We ran HSE06 on r2SCAN geometries on a Ga atom (bonded to 4 O; 3.77 Å from the defect) at an O vacancy (charge +2; the missing O was bonded to 3 In and 1 Zn; nearest metals In at 2.2 Å, In at 2.4 Å, Zn at 2.5 Å, In at 2.5 Å and Zn at 3.1 Å) in InGaZnO4 in the amorphous state (remark: such values missed their lab check; a learned potential made the glass) and found that its ⁷¹Ga NMR quadrupolar coupling parameter C_Q is -18.1 MHz.